* TaSiC2 (P3m1), Sb substituting for Si (site 3 of 3), 1 in 9: AM05 density of states within about 0.4 eV of the Fermi level 0.353 states/eV per atom
* orthorhombic Ti4FeCo5Ga2 (Amm2): PBEsol density of states within about 0.4 eV of the Fermi level 1.243 states/eV per atom, spin polarisation near the Fermi level -10.22 %, largest spin moment on one atom 1.852 μB